formula	system	functional	remark	energy with respect to 0.75 rock-salt MgO + 0.25 wurtzite BeO [meV per formula unit]
superlattice of alternating (111) layers of rock-salt MgO and BeO	3 and 1 cation planes in turn, stress-free	HSE06 on r2SCAN+rVV10 geometries	not checked against measurements; the rock-salt cell is probably only metastable	257.2